Calculated properties

Task: estimate the HSE06 result for a silicon–nitrogen defect pair (Si_Ga–N_i) in gallium nitride (GaN) (q = +1, S = 1/2, approximate Cs symmetry).
Answer: integrated spin density summed over all Ga sites 0.02 electrons, integrated spin density summed over all N sites 0.95 electrons and integrated spin density summed over all Si sites 0.03 electrons